First-principles data

According to r²SCAN, ZrTiO4 (space group C2/m) (+1.5% biaxial strain in the (010) plane, other dimensions held) has a strain energy of 7.639 meV/atom and an average in-plane stress (σ_xx + σ_yy)/2 (tensile > 0) of 5.894 GPa.

According to PBE+D3(BJ), ordered W0.5Mo0.5SSe (space group P-6m2, no. 187) (-1.5% biaxial strain in the (0001) plane) has a strain energy of 7.240 meV/atom and an average in-plane stress (σ_xx + σ_yy)/2 (tensile > 0) of -4.133 GPa.

According to GGA-PBE, ReSTe (space group F-43m) (+1.5% shear strain between [001] and [110]) has a strain energy of 0.776 meV/atom and a shear stress of 0.734 GPa.

At the GFN1-xTB (tight binding) level, Sn2GeSi (space group C2/m) (+1.5% biaxial strain in the (100) plane) shows a strain energy of 4.380 meV/atom and an average in-plane stress (σ_xx + σ_yy)/2 (tensile > 0) of 1.762 GPa.

At the PET-MAD-S 1.6 (machine-learned potential) level, TiW3 (space group P2/m) (+0.75% uniaxial strain along [001]) shows a strain energy of 0.669 meV/atom and a uniaxial stress (tension positive) of 1.812 GPa.

According to PET-MAD-S 1.6+D3(BJ) (machine-learned potential), ordered InTe0.125S0.125Se0.75 (space group Cm, no. 8) (+1.6% biaxial strain in the (100) plane, other dimensions held) has a strain energy of 4.320 meV/atom and an average in-plane stress (σ_xx + σ_yy)/2 (tensile > 0) of 1.373 GPa.

According to LDA, rutile titanium(IV) oxide (space group P42/mnm, no. 136) (+1.5% biaxial strain in the (100) plane) has a strain energy of 4.482 meV/atom and an average in-plane stress (σ_xx + σ_yy)/2 (tensile > 0) of 4.986 GPa.

At the MACE-MPA-0 (machine-learned potential) level, GeSi2O6 (space group C222, no. 21) (+1% uniaxial strain along [100], other dimensions held) shows a strain energy of 0.887 meV/atom and a uniaxial stress (tension positive) of 1.911 GPa.

According to GGA-PBEsol, ordered GaP0.5Sb0.25As0.25 (space group Cm, no. 8) (+1.2% biaxial strain in the (001) plane) has a strain energy of 2.463 meV/atom and an average in-plane stress (σ_xx + σ_yy)/2 (tensile > 0) of 1.531 GPa.

At the GGA-PBEsol level, Al4PAs3 (space group R3m) (+1.5% biaxial strain in the (0001) plane) shows a strain energy of 4.620 meV/atom and an average in-plane stress (σ_xx + σ_yy)/2 (tensile > 0) of 2.290 GPa.

At the rigid-ion Morse (force field) level, MgZnO2 (space group Pmn21) (+1% biaxial strain in the (001) plane) shows a strain energy of 0.984 meV/atom and an average in-plane stress (σ_xx + σ_yy)/2 (tensile > 0) of 1.257 GPa.

At the PBE+D3 level, AlN (aluminium nitride) (+2.4% biaxial strain in the (11-20) plane) shows a strain energy of 15.08 meV/atom and an average in-plane stress (σ_xx + σ_yy)/2 (tensile > 0) of 9.346 GPa.

According to CHGNet 0.3.0 (machine-learned potential), ordered GeTe0.5Se0.5 (space group R3m, no. 160) (-3% biaxial strain in the (0001) plane) has a strain energy of 3.054 meV/atom and an average in-plane stress (σ_xx + σ_yy)/2 (tensile > 0) of -0.630 GPa.

According to PET-MAD-S 1.6 (machine-learned potential), InCuAgIr (space group Pmmm, no. 47) (-2.25% biaxial strain in the (001) plane) has a strain energy of 13.17 meV/atom and an average in-plane stress (σ_xx + σ_yy)/2 (tensile > 0) of -6.515 GPa.

At the r²SCAN level, pyrochlore lanthanum dititanate (+1% uniaxial strain along [110]) shows a strain energy of 0.879 meV/atom and a uniaxial stress (tension positive) of 2.402 GPa.

According to LDA, ordered Hg0.5Zn0.5Te (space group P3m1, no. 156) (+0.5% uniaxial strain along [0001]) has a strain energy of 0.137 meV/atom and a uniaxial stress (tension positive) of 0.383 GPa.

At the PET-OMat-S (machine-learned potential) level, SnGaZr6 (space group P-6m2, no. 187) (-3% biaxial strain in the (0001) plane, other dimensions held) shows a strain energy of 31.29 meV/atom and an average in-plane stress (σ_xx + σ_yy)/2 (tensile > 0) of -8.110 GPa.

According to rigid-ion Morse (force field), anatase-type tin(IV) oxide (+1% uniaxial strain along [001]) has a strain energy of 0.632 meV/atom and a uniaxial stress (tension positive) of 1.527 GPa.

According to SevenNet-0 (machine-learned potential), Ti2FeS4 (space group C2/m, no. 12) (+3% biaxial strain in the (001) plane) has a strain energy of 4.398 meV/atom and an average in-plane stress (σ_xx + σ_yy)/2 (tensile > 0) of 1.224 GPa.

At the GGA-PBE level, rock-salt LiCl (space group Fm-3m) (+2% uniaxial strain along [111]) shows a strain energy of 1.284 meV/atom and a uniaxial stress (tension positive) of 1.196 GPa.

According to GFN1-xTB (tight binding), ordered Ga0.75Al0.25P (space group Pmm2, no. 25) (-2% uniaxial strain along [001]) has a strain energy of 1.876 meV/atom and a uniaxial stress (tension positive) of -1.343 GPa.

According to MACE-MPA-0+D3(BJ) (machine-learned potential), NaNbO3 (sodium metaniobate) (space group R3m, no. 160) (+1.6% uniaxial strain along [0001], other dimensions held) has a strain energy of 1.949 meV/atom and a uniaxial stress (tension positive) of 2.984 GPa.

At the vdW-DF level, BAs (boron monoarsenide) (space group P63/mmc, no. 194) (+3% uniaxial strain along [11-20]) shows a strain energy of 14.29 meV/atom and a uniaxial stress (tension positive) of 7.184 GPa.

According to SevenNet-l3i5 (machine-learned potential), ZnCdSrAs2 (space group P3m1, no. 156) (+3% biaxial strain in the (0001) plane, other dimensions held) has a strain energy of 14.78 meV/atom and an average in-plane stress (σ_xx + σ_yy)/2 (tensile > 0) of 2.941 GPa.

According to GGA-PBE, BaSrTi2O6 (space group R3m) (-2% biaxial strain in the (0001) plane) has a strain energy of 10.70 meV/atom and an average in-plane stress (σ_xx + σ_yy)/2 (tensile > 0) of -6.763 GPa.

According to r²SCAN, Sc2YN3 (space group I4/mmm, no. 139) (+1.6% biaxial strain in the (001) plane) has a strain energy of 7.396 meV/atom and an average in-plane stress (σ_xx + σ_yy)/2 (tensile > 0) of 5.997 GPa.

According to MACE-MPA-0 (machine-learned potential), Ni7Pd (space group P2/m, no. 10) (+3% biaxial strain in the (001) plane) has a strain energy of 23.79 meV/atom and an average in-plane stress (σ_xx + σ_yy)/2 (tensile > 0) of 10.13 GPa.

At the PET-MAD-S 1.6+D3(BJ) (machine-learned potential) level, GaS (gallium monosulfide) (space group R-3m, no. 166) (-3% uniaxial strain along [1-100]) shows a strain energy of 6.482 meV/atom and a uniaxial stress (tension positive) of -3.247 GPa.

At the rev-vdW-DF2 level, hexagonal boron nitride (+3% uniaxial strain along [1-100]) shows a strain energy of 20.08 meV/atom and a uniaxial stress (tension positive) of 23.65 GPa.

According to GGA-PBEsol, kyawthuite (bismuth antimonate) (+2% biaxial strain in the (001) plane) has a strain energy of 6.662 meV/atom and an average in-plane stress (σ_xx + σ_yy)/2 (tensile > 0) of 4.188 GPa.

According to SevenNet-0 (machine-learned potential), ordered Ta0.5Nb0.5O2 (space group P21/c, no. 14) (-3% uniaxial strain along [100]) has a strain energy of 3.740 meV/atom and a uniaxial stress (tension positive) of -3.175 GPa.

At the MACE-MPA-0 (machine-learned potential) level, zinc-blende CdTe (space group F-43m) (-0.8% uniaxial strain along [001]) shows a strain energy of 0.131 meV/atom and a uniaxial stress (tension positive) of -0.141 GPa.